With DFT (LDA), we obtain for Sr3ZrTi2O9 in Cmmm a hole mass (harmonic mean over directions) of 1.274 m_e.